isolated slab with 5 metal-atom layers built from bulk ferroelectric Pca21 ZrO2 in the (001) orientation, polar axis along c, clean surfaces, labeled by the as-cut polarization; r2SCAN+rVV10 (remark: not checked against measurements; the film left that phase as it relaxed, and what it became depends on the search); mean bond length of O bound to 2 cations (at the polarization's positive face) 2.04 Å; mean Bader charge of O bound to 2 cations (at the polarization's positive face) -1.27 e; mean bond length of O bound to 3 cations (at the polarization's positive face) 2.07 Å; mean Bader charge of O bound to 3 cations (at the polarization's positive face) -1.29 e; mean bond length of O bound to 4 cations (at the polarization's positive face) 2.26 Å; mean Bader charge of O bound to 4 cations (at the polarization's positive face) -1.37 e
Al3N4Y [Cm], B at an interstitial site (B_i), atomically ordered alloy; HSE06 (remark: a charge may not be stable; a lower state may be missing; this method missed its lab check); lowest stable charge -2 e
bare (100) face of TiN, reaction EtOH → OEt* + H* (by O-H scission, with the H going to the surface's N; EtOH = ethanol), supercell area of 1.16 nm²; rev-vdW-DF2//r2SCAN+rVV10 (remark: r2SCAN+rVV10 missed its lab check on barriers); activation barrier (from the adsorbed state) 0.37 eV; transition-state energy (relative to the separated reactants) -0.40 eV
B2V3 [P4/mbm]; r2SCAN (remark: not checked against measurements); ballistic conductance per area (across the (001) plane) 0.696 ×10¹⁵ S/m²; ballistic conductance per area (across the (100) plane) 0.494 ×10¹⁵ S/m²; ballistic conductance per area (across the (110) plane) 0.482 ×10¹⁵ S/m²; ballistic conductance per area (across the (101) plane) 0.635 ×10¹⁵ S/m²; ballistic conductance per area (across the (111) plane) 0.597 ×10¹⁵ S/m²; ballistic conductance per area (mean over all planes) 0.544 ×10¹⁵ S/m²
gas-phase reaction SnH3(OH) → SnH3 + OH; a collision-limit estimate on ωB97M(2)//PBE0-D3(BJ) (remark: not checked against measurements); log10 of an upper bound on the high-pressure rate constant in s⁻¹ (200 °C) -25.1; log10 of an upper bound on the high-pressure rate constant in s⁻¹ (300 °C) -17.8; log10 of an upper bound on the high-pressure rate constant in s⁻¹ (400 °C) -12.6
bare molybdenum(110), bis(ethylbenzene)molybdenum adsorbed on a full inhibitor layer of butylphosphonic acid (bound by BuPO3H2 → PC4H10O3* + ½ H2; 5.9 per nm²), supercell area of 1.54 nm²; r2SCAN+rVV10 (remark: not checked against measurements); molecular adsorption energy (negative if bound) -0.52 eV
tetragonal polymorph of ZrO2 (P42/nmc) with 3.12% of its cation sites taken by Sc and 3.12% by Ta, stress-free, Zr30ScTaO64 SQS supercell, one configuration; HSE06 (remark: not checked against measurements); mean optical permittivity 4.74
low-density a-InGaZnO4 (ρ = 5.24 g/cm³), O atom (bonded to 1 In, 1 Ga and 1 Zn; 3.57 Å from the defect) at interstitial H (charge -1; as a hydroxyl; nearest metals Zn at 2.3 Å, Zn at 2.6 Å, In at 2.9 Å, In at 3.0 Å and In at 3.3 Å); r2SCAN (remark: such values missed their lab check; a learned potential made the glass; metals trap two of the electrons, and in HSE06 such forms are almost never as stable as charge +1); quadrupole coupling C_Q of ¹⁷O 5.30 MHz; field-gradient asymmetry η 0.47
α-quartz SiO2(0001) with 9.7 geminal silanols per nm², after replacing 0.7 OH per nm² by Cl, reaction OH(surface) + 1/2 Cl2(g) → Cl(surface) + 1/2 O2(g) + 1/2 H2(g), cell area 1.44 nm²; rev-vdW-DF2//r2SCAN+rVV10 (remark: not checked against measurements); mean reaction energy (from zero up to this coverage) 2.04 eV
Cl2 adsorbed on bare RuAl(110), coverage 1.00 per nm², reacted: split into 2 × Cl (on Al and Ru), 1 Cl-Cl bond opened; r2SCAN+rVV10 (remark: this method missed its lab check); reactive adsorption energy from the gas (negative if exothermic) -5.12 eV
CH3CH2CH2C* dissociation to CH3CH2CHC* + H* at the (0001) surface of ruthenium; r2SCAN+rVV10//rev-vdW-DF2 (remark: the same calculation in rev-vdW-DF2 missed its lab check); activation barrier from the adsorbed reactant 0.29 eV
WC [P-6m2], dissolved Co, rich limits set by the pure elements or spontaneous vacancies, ignoring other compounds; PBEsol on r2SCAN geometries (remark: the same calculation in r2SCAN missed its lab check); equilibrium activation energy of diffusion by W vacancies, from its most stable site (W-rich) 10.02 eV; equilibrium activation energy of diffusion by C vacancies, from its most stable site (W-rich) 6.87 eV; equilibrium activation energy of diffusion by W vacancies, from its most stable site (C-rich) 9.52 eV; equilibrium activation energy of diffusion by C vacancies, from its most stable site (C-rich) 8.35 eV
monoclinic Ga2O3, O–O defect pair (O_i–O_i), charge 0, on the O site with 3 Ga at 1.84 to 1.94 Å, atom: O with 1 O at 1.47 Å and 1 Ga at 1.89 Å, part of the defect; PBEsol ΔSCF on r2SCAN geometries (remark: such values missed their lab check); core-level O 1s binding-energy shift (relative to the mean over O's sites in the perfect crystal) 1.14 eV
zinc interstitial in amorphous Ti42C17N41, largest interstitial voids as initial sites, relaxed, arithmetic mean over sites; PBEsol on r2SCAN geometries (remark: not checked against measurements; a learned potential made the glass); solution energy (against bulk Zn) 0.29 eV
Si(110):F (1 F per top Si), etch step (*Si)(*SiF)2SiF + H2O(g) + H2O(g) → (*Si)(*SiF)2Si(OH) + HF(g) + H2O(g) (H2O replacing F, with a second H2O as the proton's relay), in-plane cell area of 1.25 nm²; HSE06-D3(BJ)//r2SCAN+rVV10 with a CCSD(T) cluster correction (remark: not checked against measurements); co-adsorption energy of both molecules before reaction (negative if bound) -0.86 eV; reaction energy (from the separated reactants to the separated products) 0.19 eV; reaction energy (from the separated reactants to the adsorbed products, before desorption) -0.06 eV; desorption energy of both gaseous products 0.25 eV
the aqueous reaction HF + SiF(OH)(OSiH3)2 → SiH3(OH) + SiF2(OH)(OSiH3), undissociated molecules at 1 mol/L in pure water, no explicit solvent; PBE0-D3(BJ)/SMD//B3LYP-D4 (remark: checked against only a few measurements; the continuum hydrates HF too weakly); Gibbs energy of reaction at 25 °C -20.1 kJ/mol
AlCl3 on clean Ge(111)-(2×2) with adatoms and rest atoms, molecularly adsorbed at 0.60 per nm²; HSE06-D3//r2SCAN+rVV10 (remark: the same calculation in r2SCAN+rVV10 missed its lab check; counts from the monomer, though the vapour can be largely dimers); adsorption energy (negative if bound) -1.89 eV
TaN [P-6m2], randomly placed Si atoms on Ta sites, 11.8 per 100 lattice sites, or 24% of the Ta sites, atoms at rest, averaged over directions; PBEsol + Kubo-Greenwood (remark: not checked against measurements; unreliable and perhaps mostly an artifact, as the method gives even the perfect crystal a sizable resistivity; the host has few or slow carriers, so it may be off severalfold; many defects may have changed form on relaxing); residual resistivity 533 μΩ cm; residual resistivity per defect concentration 45 μΩ cm per % of sites
a bilayer of α-In2Se3 (fourfold side down) on α-In2Se3 (fourfold side up) in AcBbA BcCaB stacking, at -4% biaxial strain, sites lettered from the bottom, anions in capitals; optB86b-vdW (remark: not checked against measurements; a layer's own planes slip at some shifts, so it may keep its form only by symmetry); valence band maximum relative to the vacuum above -6.132 eV; conduction band minimum relative to the vacuum above -5.689 eV
CSi [P63mc], Si vacancy at the threading edge (a-type) dislocation, 4H polytype, b = 1/3⟨11-20⟩, line direction [0001], slip plane (1-100), lowest-energy core found, defect spacing 10.1 Å along the line; r2SCAN (remark: this method missed its lab check in Si; may not be converged with the cell's size; a better reconstructed core would probably bind less; a neighbour fills the vacancy at the core or in the bulk); binding energy to the dislocation (positive if they attract, Fermi level at mid-gap, charge 0 at the core and +1 in the bulk) 6.08 eV; binding energy to the dislocation (positive if they attract, charge +1) 5.61 eV; binding energy to the dislocation (positive if they attract, charge 0) 6.54 eV
AsGa, Ti at an interstitial site (Ti_i), ground-state structure at each charge state q; r2SCAN; transition level above valence band (+2/+1) 0.30 eV; pressure coefficient of the transition level's height above the valence band (+2/+1) -17 meV/GPa; pressure coefficient of the transition level's depth below the conduction band (+2/+1) 128 meV/GPa
β-Si3N4 [P63/m], P on Si's site next to interstitial H, charge +1, spin 1/2, about C1 symmetry, nucleus: N with 3 Si at 1.73 to 1.74 Å, 2.41 Å from the atom with the most spin; r2SCAN on HSE06 geometries (remark: this charge is never the stable one; in a test radical the isotropic part was over 25% off the all-electron value); isotropic ¹⁴N hyperfine coupling a 6.41 MHz; axial ¹⁴N hyperfine coupling b (A∥ = a + 2b) 3.15 MHz
clean (111) surface of rhodium, surface Rh atom (bonded to H and 9 Rh, and to C of the adsorbate; 0.1 Å above the adsorbate-free surface's top heavy atom) beside reacted GaMe3 (split into CH3Ga (on Rh) and 2 × CH3 (on Rh)), adsorption density 1.01 nm⁻²; r2SCAN ΔSCF on r2SCAN+rVV10 geometries (remark: its lab check passed, but had no case like this; other products may be lower); core-level Rh 3d5/2 binding energy (from the Fermi level, calibrated to one measured line) 307.08 eV; core-level Rh 3d5/2 binding-energy shift (relative to the substrate's own line) -0.14 eV; initial-state part of the Rh 3d5/2 shift (relative to the substrate's own line) -0.24 eV; final-state (screening) part of the Rh 3d5/2 shift (relative to the substrate's own line) 0.10 eV
bixbyite In2O3 [Ia-3], In-vacancy-assisted migration of In-site Fe, path: the lowest for long-range travel, charge -3; r2SCAN (remark: a rival form or path lies close; not checked against measurements); migration volume (positive if pressure raises the barrier) -0.5 Å³
gas-phase dissociative electron attachment e⁻ + Rh(EtCp)(cod) → Rh(cod)⁻ + EtCp, cod: 1,5-cyclooctadiene; PBE0-D3(BJ)//ωB97X-D3(BJ) (remark: not checked against measurements; a ground state's spin is unsure); thermochemical threshold energy at 0 K 3.89 eV
polar Pca2₁ Hf0.5Zr0.5O2 containing Ca on 6.25% of cation sites together with compensating O-site vacancies on 3.12% of O sites, stress-free, Hf15Zr15Ca2O62 SQS supercell, one configuration; r2SCAN+rVV10; effective coordination number of O 3.4; mean bond length of O 2.136 Å
Cu [Fm-3m], solute Sn on the (100) surface, unreconstructed, with the step along [011], on the vicinal (9 -1 1) surface with terraces 11.4 Å wide, one Sn per 7.6 Å of step; r2SCAN+rVV10 on rescaled PBEsol geometries (remark: not checked against measurements); binding energy to the step (from its best terrace site to its best step site, positive if it gathers at steps) 0.11 eV; change in the step energy per length (on moving the Sn from the terrace to the step) -15 meV/Å; log10 of the ratio of its best step site's occupancy to its best terrace site's (dilute Boltzmann estimate at 25 °C) 1.9; log10 of the ratio of its best step site's occupancy to its best terrace site's (dilute Boltzmann estimate at 200 °C) 1.2; log10 of the ratio of its best step site's occupancy to its best terrace site's (dilute Boltzmann estimate at 400 °C) 0.9
reaction SiN(CH3)2* → N(CH3)2* + Si* on Si-terminated MnP-type RhSi(011) (axes b < a < c); harmonic transition-state theory on optB88-vdW//rev-vdW-DF2 (remark: the same calculation in rev-vdW-DF2 missed its lab check on barriers); log10 of the forward rate constant in s⁻¹ (200 °C) 11.7; log10 of the forward rate constant in s⁻¹ (300 °C) 12.0; log10 of the forward rate constant in s⁻¹ (400 °C) 12.1; log10 of the backward rate constant in s⁻¹ (300 °C, per site at unit coverages) 9.8
coherent epitaxial Ta film on Mg(0001); r2SCAN+rVV10; lower principal misfit strain (positive if stretched) (against its own bcc (110)) -3.6 %; higher principal misfit strain (positive if stretched) (against its own bcc (110)) 18.1 %; biaxial misfit strain (positive if stretched) (against fcc (111) at the same volume per atom) 8.2 %
amorphous Al2O3 surface bearing 7.2 OH groups per nm², reaction O-H* + MoO2Cl2 → O-MoO2Cl* + HCl at a full inhibitor layer of methanethiol (bound by MeSH + OH* → CH3S* + H2O; 4.5 per nm²), less one molecule per cell,, supercell area of 1.11 nm²; HSE06-D3(BJ)//r2SCAN+rVV10 (remark: not checked against measurements; one patch of a glass that a learned potential made; the separated products may be too high; the slab has a lower form); reaction energy (from the separated reactants to the separated products) -0.51 eV
Sc_Al at the 180° domain wall parallel to (21-30) in hexagonal wurtzite AlN, IDB* wall with one kink per 2.5 unit cells, moving by kink propagation, q = 0, wall area per defect 82 Å²; r2SCAN+rVV10 (remark: not checked against measurements); binding energy to the wall (positive if they attract) 0.075 eV; size of its energy difference between the two domains 0.000 eV
gas-phase dissociation SnMe3(CH2SiMe3) → SnMe3 + CH2SiMe3; PBE0-D3(BJ)//ωB97X-D3(BJ) (remark: not checked against measurements); bond dissociation energy at 0 K 2.94 eV